DFT results

CaO in Fm-3m, (110)[1-10] shear loading, all other σij = 0 by r2SCAN (remark: not checked against measurements; in r2SCAN an instability sets in before the peak) => engineering shear strain γm corresponding to the stress maximum 24.5 %
BeO in P63mc, wurtzite, (0001)[1-100] shear, all other stress components relaxed by r2SCAN (remark: not checked against measurements) => engineering shear strain γm corresponding to the stress maximum 28 %
Ru in P63/mmc, (11-20)[0001] shear loading, all other σij = 0 by PBEsol (remark: not checked against measurements; in r2SCAN an instability sets in before the peak) => engineering shear strain γm corresponding to the stress maximum 17.5 %
MoP in P-6m2, WC-type, (10-10)[-12-10] shear, other stress components relaxed by PBEsol (remark: not checked against measurements) => engineering shear strain γm corresponding to the stress maximum 19.6 %